{"formula": "scandium cobalt phosphide (ScCoP)", "sg": "Pnma", "case": "(010)-oriented surface, 5.6 Å thick film", "xc": "r2SCAN", "mean NN distance [angstrom]": 2.347, "slab thickness d between the centres of the outermost atoms [angstrom]": 3.838, "minimum nearest-neighbour distance [angstrom]": 2.132}
{"formula": "(10-10) intermetallic Ca4In3 surface", "sg": "R-3", "case": "8.3 Å thick film", "xc": "r2SCAN", "mean NN distance [angstrom]": 3.247, "slab thickness d between the centres of the outermost atoms [angstrom]": 7.853, "minimum nearest-neighbour distance [angstrom]": 3.163}
{"formula": "vanadium oxide (VO2)", "sg": "I4/m", "case": "(100)-oriented surface, 5.0 Å thick film", "xc": "r2SCAN", "mean NN distance [angstrom]": 1.819, "slab thickness d between the centres of the outermost atoms [angstrom]": 4.195, "minimum nearest-neighbour distance [angstrom]": 1.778}
{"formula": "tungsten aluminum oxide (WAlO4)", "sg": "C2/m", "case": "(110)-oriented surface, 4.8 Å thick film", "xc": "HSE06", "mean NN distance [angstrom]": 1.823, "slab thickness d between the centres of the outermost atoms [angstrom]": 3.780, "minimum nearest-neighbour distance [angstrom]": 1.802}
{"formula": "(110) intermetallic VCo3Ga2 surface", "sg": "P4/mmm", "case": "7.6 Å thick film", "xc": "r2SCAN", "mean NN distance [angstrom]": 2.392, "slab thickness d between the centres of the outermost atoms [angstrom]": 6.151, "minimum nearest-neighbour distance [angstrom]": 2.260}
{"formula": "(100) SnCd2GeAs4 surface", "sg": "I-4", "case": "15.1 Å thick film", "xc": "r2SCAN", "mean NN distance [angstrom]": 2.520, "slab thickness d between the centres of the outermost atoms [angstrom]": 15.15, "minimum nearest-neighbour distance [angstrom]": 2.422}
{"formula": "Pd2AsTe", "sg": "P21/c", "case": "(010) surface, 6.4 Å film", "xc": "r2SCAN", "mean NN distance [angstrom]": 2.514, "slab thickness d between the centres of the outermost atoms [angstrom]": 5.534, "minimum nearest-neighbour distance [angstrom]": 2.399}
{"formula": "(110) intermetallic CaY2Ru surface", "sg": "P4/mmm", "case": "9.6 Å thick film", "xc": "r2SCAN", "mean NN distance [angstrom]": 3.015, "slab thickness d between the centres of the outermost atoms [angstrom]": 8.201, "minimum nearest-neighbour distance [angstrom]": 2.716}
{"formula": "IrRh2In4", "case": "(10-11) film, about 8 Å thick (on the ordered crystal's own axes), with Al for the outermost In", "xc": "PBEsol", "mean NN distance [angstrom]": 2.525, "thickness between the outermost atoms [angstrom]": 5.969, "minimum distance d_min from a substitution site to any atom in the rest of the slab [angstrom]": 2.398}
{"formula": "(100) intermetallic Pt4Sn surface", "sg": "I4/m", "case": "9.4 Å thick film", "xc": "r2SCAN", "mean NN distance [angstrom]": 2.700, "slab thickness d between the centres of the outermost atoms [angstrom]": 8.153, "minimum nearest-neighbour distance [angstrom]": 2.669}
{"formula": "silver aluminum oxide (AgAlO2)", "sg": "I-42d", "case": "(110)-oriented surface, 5.2 Å thick film", "xc": "HSE06", "mean NN distance [angstrom]": 1.819, "slab thickness d between the centres of the outermost atoms [angstrom]": 4.245, "minimum nearest-neighbour distance [angstrom]": 1.673}
{"formula": "(100) intermetallic Y2InSn2 surface", "sg": "P4/mbm", "case": "11.6 Å thick film", "xc": "r2SCAN", "mean NN distance [angstrom]": 2.995, "slab thickness d between the centres of the outermost atoms [angstrom]": 10.02, "minimum nearest-neighbour distance [angstrom]": 2.870}